{"compound": "free-standing ZrO2 slab (parent phase: non-polar orthorhombic Pbcn, orientation: (001), cation layers: 6)", "system": "indexed on a 5.0 × 5.6 × 5.2 Å cell, with 2 H2O taken up on each face per 28 Å² cell", "method": "one-shot HSE06 on r2SCAN+rVV10 orbitals and geometries", "remark": "not checked against measurements; the Pbcn crystal isn't quite a minimum; it may have no barrier to the lower form; sensitive to the arrangement of H; only metastable; the k-mesh can miss a band edge", "ionization energy averaged over both surfaces [eV]": 7.61, "electron affinity averaged over both surfaces [eV]": 1.47, "computed bandgap energy (counting any surface states) [eV]": 6.1}
{"compound": "InGaZnO4 in the amorphous phase", "system": "Ga atom (bonded to 4 O; 3.09 Å from the defect) at interstitial H (charge -1; as H on metal; nearest metals Zn at 1.7 Å, Ga at 1.7 Å, Ga at 3.1 Å, In at 3.4 Å and In at 3.4 Å)", "method": "HSE06 on r2SCAN geometries", "remark": "such values missed their lab check; a learned potential made the glass; usually not the lowest form at this charge; includes a lasting rearrangement of the glass", "nuclear quadrupole coupling constant C_Q of ⁷¹Ga [MHz]": -16.3}
{"compound": "elementary step chain-C6* → CCCC* + C2* on Al3Ta(110) (Al termination)", "system": "chain-C6: a chain of bare carbon atoms", "method": "harmonic transition-state theory on RPBE//rev-vdW-DF2", "log10 k_f(200 °C) in s⁻¹": -2.7, "log10 k_f(300 °C) in s⁻¹": -0.1, "log10 k_f(400 °C) in s⁻¹": 1.7, "log10 k_b (s⁻¹ per site, unit coverages) at 300 °C": 5.7}
{"compound": "Mo", "space_group": "Im-3m", "system": "in shear on (001) along [100], other stresses relaxed", "method": "DFT-r2SCAN", "remark": "not checked against measurements", "shear strain (engineering) at peak stress [%]": 24.5}
{"compound": "methylated a-SiO2 slab modeling SiOCH, bearing 2.8 Si-CH3 groups and 1.4 OH groups per nm²", "system": "reaction O-H* + HfCl4 → O-HfCl3* + HCl at a full inhibitor layer of butylphosphonic acid (bound by BuPO3H2 + OH* → PC4H10O3* + H2O; 0.7 per nm²), 1.45 nm² cell", "method": "r2SCAN+rVV10", "remark": "one patch of a glass that a learned potential made; the slab may have a lower form", "Bader partial charge on the reacting O atom in the transition-state structure [e]": -1.47, "Bader partial charge on the reacting H atom in the transition-state structure [e]": 0.48, "Bader partial charge on the reacting Hf atom in the transition-state structure [e]": 2.49, "Bader partial charge on the reacting Cl atom in the transition-state structure [e]": -0.52}
{"compound": "aqueous conversion of [Nb(O2)3(H2O)]⁻ (roughly capped octahedral, singlet, ligand bound by 6 O) to [Nb(O2)3(H2O)2]⁻ (dodecahedral, singlet, ligand bound by 6 O)", "system": "balanced by liquid water; ligand, in any protonation state: peroxide", "method": "PBE0-D3(BJ)/SMD//B3LYP-D4 with no outer waters", "remark": "not checked against measurements", "standard Gibbs free energy change at 25 °C [kJ mol⁻¹]": 15.0}
{"compound": "one Sn atom on free-standing monolayer 1T-HfS2 with two S vacancies, one in each face and as close as they can be", "system": "where it lands, in a periodic sheet of 46 atoms", "method": "r2SCAN+rVV10", "remark": "the spin state depends on the k-mesh", "absolute HOMO level on the vacuum scale, atom side [eV]": -5.05, "bottom empty electronic level, measured from the vacuum level on the side where the atom sits [eV]": -4.95}
{"compound": "electron-impact cracking of GaHCl2 gas to GaCl2⁺ + H + 2e⁻", "method": "r2SCAN-D4//ωB97X-D3(BJ)", "remark": "not checked against measurements", "thermochemical onset at 0 K [eV]": 11.44}
{"compound": "F_O in amorphous In-Zn oxide (In:Zn = 5:1)", "system": "at an O site originally bonded to In at 2.04 Å, In at 2.06 Å, In at 2.08 Å, Fermi level at the conduction band minimum, against ½F2 and ½O2", "method": "DFT-HSE06", "remark": "a learned potential made the glass; not checked against measurements; one site in one model; the ion has left its site, so it's more like an interstitial near a neutral vacancy; in a larger cell the conduction band may take its electrons", "formation energy of the defect in the -1 charge state [eV]": -0.04}
{"compound": "AlP", "space_group": "F-43m", "system": "three-layer twin on (111), both faces together", "method": "LDA on r2SCAN geometries", "remark": "not checked against measurements", "fault energy per unit area [mJ/m²]": 7.9}
{"compound": "Al", "space_group": "Fm-3m", "system": "in biaxial tension in (110), equal strains in the plane, free along its normal", "method": "DFT-r2SCAN", "remark": "not checked against measurements; approximate; only a few wavevectors were tested", "true stress at the onset of the first instability (soft phonon mode) [GPa]": 11.7, "biaxial engineering strain at first instability [%]": 12.3}
{"compound": "Au(111) (clean surface)", "system": "ordered monolayer of the thiol C18H38S (R-SH → RS* + ½ H2, R = octadecyl), 4.58 molecules per nm², 1 per cell", "method": "rev-vdW-DF2", "remark": "not checked against measurements; without the herringbone reconstruction", "substrate work function before coating [eV]": 5.44}
{"compound": "bcc W(110) / L10 TiAl(101) junction", "system": "listed from the bottom up, matched at 12:6 surface cells, strained by up to 2.4%, close-packed rows parallel", "method": "PBEsol + Landauer transport", "remark": "the same calculation in r2SCAN missed its lab check on sharp joins of pure metals; an idealized interface; its magnetic state is unsure", "area-specific resistance [fΩ m²]": 1.61, "1 − T̄ for electrons incident from the lower W (T̄ = mean transmission probability) [%]": 59.5, "R̄ for electrons incident from the upper TiAl [%]": 58.0, "area-normalised Landauer conductance, G/A [×10¹⁵ S/m²]": 0.3658}
{"compound": "the Σ17 (530)[001] symmetric tilt grain boundary in CsCl-type IrAl", "method": "PBEsol with spin–orbit coupling + Landauer transport", "remark": "the same calculation in r2SCAN missed its lab check on pure metals' clean boundaries", "area-specific resistance [fΩ m²]": 9.64, "⟨R⟩, average electron reflection probability [%]": 74.9, "area-normalised Landauer conductance, G/A [×10¹⁵ S/m²]": 0.07766}
{"compound": "elementary step SiF3I* + * → SiF3* + I* on Mo3Si(110) with Si termination", "method": "RPBE//rev-vdW-DF2", "remark": "the reactant is unbound in this method, so this means little", "activation energy from the adsorbed reactant [eV]": 0.27}
{"compound": "one Hf atom on free-standing monolayer h-BN with a 21.8° tilt boundary of pentagons and heptagons, with B-B bonds", "system": "where it lands from below", "method": "r2SCAN+rVV10", "QTAIM charge of Hf [e]": 0.69, "Hirshfeld spin population of Hf, N↑ − N↓ [μ_B]": 0.90, "total magnetic moment [μ_B]": 2, "d_min(Hf–N) [angstrom]": 2.49, "d_min(Hf–B) [angstrom]": 2.55}